DFT results

Task: estimate the GW (G0W0 from LDA) result for Cu2O (space group Pn-3m) (+2.4% biaxial strain in the (111) plane).
Answer: calculated minimum direct band gap 1.235 eV
As measured, unstrained Cu2O (Pn-3m) has a band gap of 2.0 eV (bulk).

Task: estimate the PET-OMAD-S (machine-learned potential) result for TiSiC2 (space group R3m) (-0.8% uniaxial strain along [0001]).
Answer: average volume per atom 11.6 Å3/atom

Q: What does GGA-PBE give for MnFe2Co4Ni5 (space group Pmm2) (+1.6% biaxial strain in the (001) plane)?
A: The a-axis lattice constant is 3.591 angstrom, the unit-cell parameter b is 3.610 angstrom, the lattice constant c is 10.46 angstrom, the crystal density is 8.522 g/cm³, the mean distance to the closest neighbouring atom is 2.491 angstrom and the minimum first-shell distance around Ni is 2.483 angstrom.

Q: What does GGA-PBE give for V4BAsP (space group P-62m)?
A: The net spin moment is 0.00 μB/atom.

Task: estimate the HSE result for Sr2ZrRuO6 (space group I4/m) (-1.5% biaxial strain in the (001) plane).
Answer: maximum local spin moment 1.556 μB

Q: What does GGA-PBEsol give for BaFe2HfO6 (space group P4/mmm)?
A: The enthalpy of formation is -2.07 eV atom⁻¹.

Task: estimate the r²SCAN result for Ag3SbO3 (space group I-43m) (remark: doubtful: it includes the strain energy of another functional's geometry).
Answer: enthalpy of formation -0.57 eV atom⁻¹

Task: estimate the AM05 result for NiPt5GeSi5 (space group Pm) (remark: doubtful: it includes the strain energy of another functional's geometry).
Answer: enthalpy of formation -0.60 eV atom⁻¹